* the gas-phase ligand exchange Co(acac)2 + SiCl4 → Co(acac)Cl + SiCl3OC(CH3)(CHC(CH3)(O)), acac: acetylacetonate: ωB97X-D3(BJ) transition-state entropy at 298 K and 1 bar (relative to the separated reactants, quartet path, step 1 of 2) -171.1 J/(mol K), zero-point contribution to the transition-state enthalpy (relative to the separated reactants, quartet path, step 1 of 2) 2.2 kJ/mol
* metathesis reaction YCl3 + SiH2Cl2 → YHCl2 + SiHCl3 in the gas phase: ωB97X-D3(BJ) ΔSTS (298 K, 1 bar, singlet, step 1 of 2, vs. separated reactants) -173.5 J/(mol K), ΔZPVE (TS minus isolated reactants, singlet PES, step 1 of 2) 4.1 kJ mol⁻¹
* gas-phase silylation Rh(acac)(cod) + SiHCl3 → Rh(SiCl3)(cod) + Hacac, Hacac: acetylacetone (enol), acac: acetylacetonate, cod: 1,5-cyclooctadiene: ωB97X-D3(BJ) ΔSTS (298 K, 1 bar, singlet, step 2 of 2, vs. separated reactants) -163.6 J/(mol K), ΔZPVE (TS minus isolated reactants, singlet PES, step 2 of 2) -4.3 kJ mol⁻¹
* the gas-phase addition Nb((CH3)3CN)(N(CH3)2)3 + BH3 → NbH(BH2NC(CH3)3)(N(CH3)2)3: ωB97X-D3(BJ) ΔSTS (298 K, 1 bar, singlet, step 2 of 2, vs. separated reactants) -175.0 J/(mol K), ΔZPVE (TS minus isolated reactants, singlet PES, step 2 of 2) 14.0 kJ mol⁻¹